Computed values

crystal	space group	functional	compression modulus [GPa]
NdMnO4	I41/amd	r2SCAN	125
ZrTaP	Pnma	r2SCAN	190